First-principles data

B1 magnesium oxide, vacancy-H pair (V_Mg–H_i), energetically preferred configuration in each charge state by HSEsol (remark: the supercell may bias an open shell's anisotropy; not checked against measurements) -> min. slope of formation energy vs. (001) biaxial tensile strain across orientational variants of the defect, charge 0 -79 meV/%, max. slope of formation energy vs. (001) biaxial tensile strain across orientational variants of the defect, charge 0 3 meV/%, rate of change of the formation energy with uniaxial-stress tensile strain along [110], q = 0, lowest value over orientations -37 meV/%, dE_f/dε for uniaxial stress ∥ [110] (ε > 0 in tension, q = 0, max. over orientations) 1 meV/%
a-HfO2 with OH coverage of 6.7 nm⁻², surface Hf atom (bonded to 6 O, and to O of the adsorbate; 3.1 Å below the adsorbate-free surface's top heavy atom) beside intact adsorbed MoO2Cl2, surface coverage 0.84 nm⁻² by PBEsol ΔSCF on r²SCAN+rVV10 geometries (remark: its lab check passed, but had no case like this; one small patch, and a learned potential made the glass; less sure for a transition metal in a compound) -> E_B(Hf 4f7/2) − E_B(substrate Hf 4f7/2) 0.52 eV
amorphous InGaZnO4 (a-InGaZnO4), In atom (bonded to 6 O; 3.02 Å from the defect) at interstitial H (charge -1; as a hydroxyl; nearest metals Zn at 2.4 Å, Zn at 2.5 Å, Zn at 2.6 Å, In at 2.6 Å and Ga at 2.8 Å) by DFT-r2SCAN (remark: not checked against measurements; a learned potential made the glass; it may ionize in a larger cell; metals trap two of the electrons, and in HSE06 such forms are almost never as stable as charge +1; without the cell's charged background, about 0.2 eV higher per unit of positive charge; with the core hole its sign may differ) -> In 1s binding energy shift in the initial-state approximation, relative to the In mean in the pristine film -0.19 eV, initial-state In 1s core-level binding energy shift relative to the same atom in the defect-free structure -0.06 eV
Mo (110), bare, reaction MoO2Cl2 → MoO2Cl* + Cl* at a full inhibitor layer of benzotriazole (bound by benzotriazole → C6H5N3*; 2.0 per nm²), in-plane cell area 1.54 nm², pressure of the gas 10 Pa by transition-state theory on optB88-vdW//r²SCAN+rVV10 (remark: not checked against measurements; the inhibitors move aside, over an unknown barrier; with estimated vibrations) -> log10 of the site-normalized forward reaction rate in s⁻¹ at 400 °C, treating the reaction as irreversible 4.2